{"formula": "NbTaSe3", "sg": "P2_1/m", "xc": "PBE", "volume [Å³/atom]": 20.6}